{"formula": "amorphous oxide with a metal composition of In:Ga:Zn = 3:1:2", "case": "O atom (bonded to 4 In; 3.18 Å from the defect) at an O vacancy holding one H (charge -1; as H on metal; the missing O was bonded to 3 In and 1 Zn; nearest metals Zn at 1.7 Å, In at 2.1 Å, In at 2.4 Å, In at 2.5 Å and In at 3.5 Å)", "xc": "DFT-r2SCAN", "remark": "such values missed their lab check; a learned potential made the glass; it may ionize in a larger cell; metals trap two of the electrons, and in HSE06 such forms are almost never as stable as charge +1", "C_Q(¹⁷O) [MHz]": 1.78, "EFG tensor asymmetry": 0.85}
{"formula": "CH3OH* → CH2OH* + H* on Mo(110)", "xc": "rev-vdW-DF2", "remark": "this method missed its lab check", "transition-state energy relative to the adsorbed reactant [eV]": 0.69, "transition-state energy relative to the gas-phase reactant [eV]": -0.15}
{"formula": "the aqueous cleavage of the Si-N bond of Si(NHSiH3)2(OH)-NHSiH3 (a cluster model of silicon nitride) by F⁻ with NH4⁺", "case": "3 further explicit waters, etchant at 1 mol/L, its parts already together, associative path", "xc": "ωB97M-V/C-PCM//B3LYP-D4", "remark": "this method missed its lab check", "G_rel of the reactant complex (RC) at 25 °C, with the infinitely separated reactants set to zero [kJ mol⁻¹]": 20.6, "free energy of the Si–F bond-forming transition state TS1 relative to the isolated reactants at 25 °C [kJ mol⁻¹]": 90.0, "G(adduct intermediate) − G(separated reactants) at 25 °C [kJ mol⁻¹]": 18.2, "ΔG‡(TS2) with respect to the separated reactants for Si–N bond scission at 25 °C [kJ mol⁻¹]": 23.1, "relative free energy of the product complex (PC) at 25 °C, with the sum of the isolated reactants set to zero [kJ mol⁻¹]": 3.1}
{"formula": "the gas-phase dissociative ionization e⁻ + BiH → Bi + H⁺ + 2 e⁻", "xc": "B2GP-PLYP-D3(BJ)//ωB97X-D3(BJ)", "remark": "not checked against measurements", "thermodynamic threshold energy at 0 K [eV]": 15.70}
{"formula": "reaction Ti(C6H6)2* → Ti(cyclo[CCHCHCHCHCH])(C6H6)* + H* on Si-terminated C49-TiSi2(021) (axes a < c < b)", "xc": "harmonic transition-state theory on optB88-vdW//rev-vdW-DF2", "remark": "the same calculation in rev-vdW-DF2 missed its lab check on barriers", "log10(kf/s⁻¹) at 200 °C": 7.0, "log10(kf/s⁻¹) at 300 °C": 7.8, "log10(kf/s⁻¹) at 400 °C": 8.4, "log10 of the site-normalized backward rate constant in s⁻¹ at unit coverages, 300 °C": -4.1, "log10 of the reactive sticking probability at 300 °C": -1.0}
{"formula": "silylation channel of the gas-phase Al(CH3)2Cl + Si2H6 reaction leading to Al(SiH3)(CH3)2 + SiH3Cl", "xc": "PW6B95-D3(BJ)//ωB97X-D3(BJ)", "remark": "not checked against measurements", "enthalpic barrier at 298 K from infinitely separated reactants along the singlet reaction path [kJ mol⁻¹]": 126.1}
{"formula": "HF-induced splitting of ScF2(H2O)-OSc(OH)2(H2O) (Sc2O3 model cluster) at its Sc–O bond under aqueous conditions", "case": "3 additional explicit water molecules, 1 M etchant, pathway in which the metal first binds the incoming group", "xc": "r2SCAN-D4/SMD//B3LYP-D4", "remark": "this method missed its lab check; in ωB97M-V/SMD it lies below a neighboring minimum, so is no barrier from that side; includes the metal's uptake of water; the metal may hold too few waters; forms with a further bridge, which can be much lower, were left out", "ΔG‡(TS2) with respect to the separated reactants for Sc–O bond scission at 25 °C [kJ mol⁻¹]": -78.8}
{"formula": "gaseous AlMe(SiH3)", "case": "name: methyl(silyl)aluminium", "xc": "binary-encounter-Bethe (BEB) theory on Hartree-Fock orbitals with an ωB97M-V threshold", "remark": "not checked against measurements", "Maxwellian-averaged ionization rate coefficient at an electron temperature of 2 eV [m³/s]": 1.1e-15, "Maxwellian-averaged ionization rate coefficient at an electron temperature of 3 eV [m³/s]": 5.4e-15, "Maxwellian-averaged ionization rate coefficient at an electron temperature of 5 eV [m³/s]": 2.5e-14, "Maxwellian-averaged ionization rate coefficient at an electron temperature of 10 eV [m³/s]": 1e-13}